Computed values

| compound | symmetry | system | theory | lowest optical phonon at the zone centre (negative if imaginary) [cm⁻¹] |
|---|---|---|---|---|
| 3R-MoS2 | #160 | +2.4% shear deformation between [1-100] and [0001] | LDA | 290.3 |